{"formula": "trigonal Al4 Co3 Cu1", "sg": "P3m1", "xc": "PBEsol+SOC", "net magnetization [Bohr magnetons per atom]": 0.43}
{"formula": "hexagonal Ga2 Ru1 Zr6", "sg": "P-62m", "xc": "SevenNet-l3i5 (machine-learned potential)", "elastic tensor component C44 [GPa]": 22.06, "νH": 0.402, "longitudinal wave velocity of the polycrystalline aggregate [km/s]": 4.288, "transverse acoustic velocity vT in polycrystalline form [km/s]": 1.736, "θD from the mean sound velocity [K]": 213.2}
{"formula": "rhombohedral Al2 As2 In3 Sb3", "sg": "R3m", "xc": "rMS-RPBEl", "atomic volume [Å³ per atom]": 30.8}
{"formula": "hexagonal Hf1 Pd1 Sb1", "sg": "P-62m", "case": "ε_biax = -0.5% in the (0001) plane", "xc": "DFT-PBEsol", "density of states N(E) averaged over approximately EF ± 0.2 eV [states/eV per atom]": 0.752, "strain energy Es [meV/atom]": 0.589, "mean in-plane normal stress in the tension-positive convention [GPa]": -0.789}
{"formula": "hexagonal Ca1 La2 Zn6", "sg": "P6/mmm", "case": "+0.75% uniaxial deformation along [0001]", "xc": "mBEEF", "density of states N(E) averaged over approximately EF ± 0.2 eV [states/eV per atom]": 0.755}
{"formula": "tetragonal Co1 Ni1 Pd2", "sg": "I4/mmm", "xc": "DFT-r2SCAN", "remark": "doubtful: it relaxed to a cell whose proportions differ from the given one's by over 8%", "elastic tensor component C12 [GPa]": 106.3, "elastic tensor component C13 [GPa]": 172.5, "elastic tensor component C33 [GPa]": 222.4, "elastic tensor component C44 [GPa]": 117.7, "largest local spin magnetic moment μ_spin [Bohr magnetons]": 2.242, "mL (most magnetic element) [Bohr magnetons]": 0.093}
{"formula": "trigonal Ca1 Co1 O6 Ru1", "sg": "P-31m", "xc": "DFT-PBEsol", "theoretical VBM–CBM gap [eV]": 0.00}
{"formula": "cubic Ge4 Ni3 Pt1 Rh4", "sg": "P-43m", "case": "P = 3 GPa", "xc": "DFT-HSE06", "atomic volume [Å³ per atom]": 14.4}
{"formula": "HfCr2N", "sg": "Immm", "xc": "DFT-r2SCAN", "theoretical VBM–CBM gap [eV]": 0.00}
{"formula": "monoclinic As4 S1 Sc6 Te1", "sg": "C2/m", "case": "+2% uniaxial deformation along [001]", "xc": "DFT-HSE06", "theoretical VBM–CBM gap [eV]": 0.00}
{"formula": "Nb2Cu3Al", "sg": "P63/mmc", "xc": "DFT-r2SCAN", "density of states N(E) averaged over approximately EF ± 0.4 eV [states/eV per atom]": 0.774, "spin polarization P close to the Fermi level [%]": -41.23, "largest local spin magnetic moment μ_spin [Bohr magnetons]": 0.530}
{"formula": "HfZr2SnTe8", "sg": "P2/m", "xc": "r2SCAN+rVV10", "E_f [eV per atom]": -0.79}